compound & space group & system & functional & remark & result \\
\hline
Fe2MnAsO6 & R3 & - & PBE+U & - & formation enthalpy -1.73 eV atom⁻¹ \\
tetragonal Ba2PbSnO6 & P4/mmm & in the unit cell of Sr2PbSnO6 & GGA-PBE & doubtful & density of states within about 0.2 eV of the Fermi energy 0.044 states/eV per atom \\